Calculated properties

| crystal | symmetry | method | result |
|---|---|---|---|
| Pd<sub>4</sub>NiAuIn<sub>6</sub> | I4/mmm | PBEsol | D(E) averaged from about 0.4 eV below to about 0.4 eV above E<sub>F</sub> 0.324 states/eV per atom; isotropic shear modulus μ (Hill approximation) 28.06 GPa; E<sub>VRH</sub> 78.39 GPa; C<sub>11</sub> 177.3 GPa; C<sub>12</sub> 83.85 GPa; C<sub>13</sub> 117.3 GPa |
| Ir<sub>3</sub>Se<sub>4</sub> | R-3m | r2SCAN+rVV10 | calculated bandgap 0.00 eV |